NiCuYBaO₅ (P4mm) was studied in PBEsol+SOC, where its density of states within about 0.2 eV of the Fermi level equals 0.417 states/eV per atom.
CoSc₃Hf₃Sb₂ (P6̄2m) was studied in SG4, where its density of states within about 0.2 eV of the Fermi level equals 1.275 states/eV per atom, its shear modulus (Hill average) equals 51.16 GPa, its Young's modulus (Hill average) equals 131.3 GPa, its elastic constant C11 equals 175.1 GPa, its elastic constant C12 equals 87.05 GPa and its elastic constant C13 equals 70.90 GPa.
RhCo₃Ru₂ (Pmm2) was studied in r²SCAN, where its density of states within about 0.2 eV of the Fermi level equals 0.914 states/eV per atom and its largest spin moment on one atom equals 2.060 μB.
Ag₃IrTa₄ (Pmmm) was studied in r²SCAN, where its density of states within about 0.2 eV of the Fermi level equals 0.691 states/eV per atom.
Within WC, GaCo₄Mn₃ (P4/mmm) is found to have a density of states within about 0.2 eV of the Fermi level of 0.602 states/eV per atom, a spin polarisation near the Fermi level of 94.01 % and a largest spin moment on one atom of 2.746 μB.
Within PBEsol, Ni₂Ca₂O₅ (P4/mmm) is found to have a density of states within about 0.2 eV of the Fermi level of 0.651 states/eV per atom, a shear modulus (Hill average) of 45.05 GPa, a Young's modulus (Hill average) of 123.0 GPa, an elastic constant C11 of 254.1 GPa, an elastic constant C12 of 197.6 GPa and an elastic constant C13 of 83.46 GPa.
W₂NbGe₂Si₄ (Fmm2) (uniaxial strain ∥ [010]: -0.75%) was studied in PBEsol, where its density of states within about 0.2 eV of the Fermi level equals 0.284 states/eV per atom, its energy relative to the unstrained cell equals 1.063 meV/atom and its uniaxial stress, positive in tension equals -3.277 GPa.
Within PBEsol, Al3Mo2Cu (P4/mmm) is found to have a density of states within about 0.2 eV of the Fermi level of 0.535 states/eV per atom, a shear modulus (Hill average) of 56.27 GPa, a Young's modulus (Hill average) of 149.9 GPa, an elastic constant C11 of 179.7 GPa, an elastic constant C12 of 140.9 GPa and an elastic constant C13 of 103.7 GPa.
PdHF₆ (C2/m) was studied in r²SCAN (remark: doubtful: the average over energy may be far from the value at the Fermi level itself, and can even change the other way), where its density of states within about 0.2 eV of the Fermi level equals 0.673 states/eV per atom.
Within vdW-DF3-opt2, AlCd₂Cu₅ (I4/mmm) is found to have a density of states within about 0.2 eV of the Fermi level of 0.236 states/eV per atom.
AlPtSr₂ (R3m) (-1.2% (0001) biaxial strain) was studied in mBEEF, where its density of states within about 0.2 eV of the Fermi level equals 0.766 states/eV per atom, its mean Fermi velocity equals 4.321 10⁵ m/s, its energy relative to the unstrained cell equals 2.674 meV/atom and its mean in-plane stress, positive in tension equals -0.973 GPa.
InCdSb (R3m) was studied in r²SCAN, where its density of states within about 0.2 eV of the Fermi level equals 0.395 states/eV per atom.
Pt₃Co₄Ti (I4/mmm) (at 9 GPa) was studied in GAM (remark: doubtful), where its density of states within about 0.2 eV of the Fermi level equals 1.226 states/eV per atom, its spin polarisation near the Fermi level equals -52.17 % and its largest spin moment on one atom equals 1.686 μB.
Within r²SCAN, MoNb₃As₆ (Cm) (at 9 GPa) is found to have a density of states within about 0.2 eV of the Fermi level of 0.313 states/eV per atom.
Within r²SCAN, CoGdGe₃ (Cmmm) is found to have a density of states within about 0.2 eV of the Fermi level of 0.471 states/eV per atom, a spin polarisation near the Fermi level of -20.67 %, a shear modulus (Hill average) of 63.71 GPa, a Young's modulus (Hill average) of 159.3 GPa, a largest spin moment on one atom of 7.121 μB and an energy relative to the I4mm structure of -8.28 meV/atom.
Within r²SCAN, IrSb (F-43m) is found to have a density of states within about 0.2 eV of the Fermi level of 0.565 states/eV per atom, a mean Fermi velocity of 7.642 10⁵ m/s and an energy relative to the P63/mmc structure of 418.1 meV/atom.
CoFe₅Mn₂ (P3m1) was studied in MVS (remark: doubtful: a missing or small moment may come from starting with too little spin, or none), where its density of states within about 0.2 eV of the Fermi level equals 1.256 states/eV per atom.
Within PBEsol, PtVHf₂ (P4/mmm) is found to have a density of states within about 0.2 eV of the Fermi level of 1.003 states/eV per atom, a mean Fermi velocity of 3.636 10⁵ m/s, a Poisson's ratio (Hill average) of 0.343, a longitudinal speed of sound in a polycrystal of 4.152 km/s, a transverse speed of sound in a polycrystal of 2.029 km/s and an elastic Debye temperature of 262.5 K.
Within PBEsol, NiCo₄Pt (P3m1) is found to have a density of states within about 0.2 eV of the Fermi level of 0.953 states/eV per atom, a spin polarisation near the Fermi level of -65.88 %, a largest spin moment on one atom of 1.785 μB and an orbital moment of the most magnetic element of 0.079 μB.
InCo₂Ni₂Pd (P3m1) was studied in PBEsol, where its density of states within about 0.2 eV of the Fermi level equals 0.989 states/eV per atom, its spin polarisation near the Fermi level equals -52.97 % and its largest spin moment on one atom equals 1.818 μB.
tetragonal Pt₂Si was studied in HSE06, where its density of states within about 0.2 eV of the Fermi level equals 0.203 states/eV per atom and its mean Fermi velocity equals 12.78 10⁵ m/s.
ZnMgGe (P6₃/mmc) was studied in LDA, where its density of states within about 0.2 eV of the Fermi level equals 0.237 states/eV per atom.
Within r²SCAN, CuZr₂AsP (P3m1) (at 2.5 GPa) is found to have a density of states within about 0.2 eV of the Fermi level of 0.455 states/eV per atom.
TiBaSe₃ (P4mm) was studied in r²SCAN, where its density of states within about 0.2 eV of the Fermi level equals 0.136 states/eV per atom.
Within HSE06, CrNiSb₂ (P6₃/mmc) (remark: not the ground state) is found to have a density of states within about 0.2 eV of the Fermi level of 0.341 states/eV per atom, a spin polarisation near the Fermi level of 40.87 %, a shear modulus (Hill average) of 22.87 GPa, a Young's modulus (Hill average) of 62.19 GPa, an elastic constant C11 of 103.9 GPa and an elastic constant C12 of 60.92 GPa.
Within r²SCAN, Co₄NbHf₅ (P4/mmm) is found to have a density of states within about 0.2 eV of the Fermi level of 0.544 states/eV per atom, a spin polarisation near the Fermi level of 31.30 % and a largest spin moment on one atom of 1.409 μB.
TiMn4Al (F-43m) (-4.5% biaxial strain in the (111) plane, other dimensions held) was studied in PBEsol, where its density of states within about 0.2 eV of the Fermi level equals 1.112 states/eV per atom, its energy relative to the unstrained cell equals 92.19 meV/atom and its mean in-plane stress, positive in tension equals -30.14 GPa.
Nb3MoRu2 (P4/mmm) (-2% biaxial strain in the (001) plane) was studied in HSE06, where its density of states within about 0.2 eV of the Fermi level equals 0.396 states/eV per atom.
Within HSEsol, AlCr₆P (Pm3̄) is found to have a density of states within about 0.2 eV of the Fermi level of 0.456 states/eV per atom, a shear modulus (Hill average) of 171.1 GPa, a Young's modulus (Hill average) of 428.2 GPa, an elastic constant C11 of 560.2 GPa, an elastic constant C12 of 150.6 GPa and an elastic constant C44 of 151.7 GPa.
Within rSCAN, Ru₇Nb (Fm3̄m) (remark: doubtful) is found to have a density of states within about 0.2 eV of the Fermi level of 0.927 states/eV per atom.
Within HSE06, Hf5Ru3 (P4/mmm) (on the lattice of Ti5Ru3) is found to have a density of states within about 0.2 eV of the Fermi level of 0.432 states/eV per atom, a shear modulus (Hill average) of 158.1 GPa, a Young's modulus (Hill average) of 412.0 GPa, an elastic constant C11 of 603.0 GPa, an elastic constant C12 of 230.4 GPa and an elastic constant C13 of 244.4 GPa.
GaZr₂B (R3̄m) ((112̄0) in-plane biaxial strain of +1%, no out-of-plane cell relaxation) was studied in r2SCAN+SOC, where its density of states within about 0.2 eV of the Fermi level equals 0.458 states/eV per atom, its mean Fermi velocity equals 4.759 10⁵ m/s, its energy relative to the unstrained cell equals 2.910 meV/atom and its mean in-plane stress, positive in tension equals 2.522 GPa.